Computed values

Compound & Symmetry & System & Functional & Remark & Result \\
\hline
hexagonal Li$_6$CSe & P$\bar{6}$m2, hexagonal & - & optB86b-vdW & - & density of states within about 0.2 eV of the Fermi level 0.101 states/eV per atom \\
Li3Au & Fm-3m & - & SCAN & - & density of states within about 0.2 eV of the Fermi level 0.298 states/eV per atom; mean Fermi velocity 7.727 10⁵ m/s \\
tetragonal MoH & P4$_2$/mmc, tetragonal & - & TPSS & - & density of states within about 0.2 eV of the Fermi level 0.555 states/eV per atom; mean Fermi velocity 4.890 10⁵ m/s \\
rhombohedral Ni$_4$GeSi$_3$ & R3, rhombohedral & (0001) in-plane biaxial strain of -0.5% & GGA-PBEsol & - & density of states within about 0.2 eV of the Fermi level 0.339 states/eV per atom; energy relative to the unstrained cell 0.508 meV/atom; mean in-plane stress, positive in tension -1.334 GPa \\
tetragonal Li$_2$BiVO$_6$ & P4/m, tetragonal & at the lattice parameters of Li$_2$BiNbO$_6$ & r²SCAN & doubtful & density of states within about 0.2 eV of the Fermi level 0.133 states/eV per atom \\
GeSi3C6 & Cm & -1.2% biaxial strain in the (010) plane & GGA-PBE & - & density of states within about 0.2 eV of the Fermi level 0.175 states/eV per atom; energy relative to the unstrained cell 2.562 meV/atom; mean in-plane stress, positive in tension -2.926 GPa \\
tetragonal NiCuAl$_2$ & P4/mmm, tetragonal & ε = +3% along [001], all other strain components zero & GGA-PBE & - & density of states within about 0.2 eV of the Fermi level 0.237 states/eV per atom; mean Fermi velocity 9.095 10⁵ m/s; energy relative to the unstrained cell 4.664 meV/atom \\
corundum-type titanium(III) oxide & - & under uniaxial strain of -1% in the [11$\bar{2}$0] direction & DFT-LDA & doubtful & density of states within about 0.2 eV of the Fermi level 0.442 states/eV per atom \\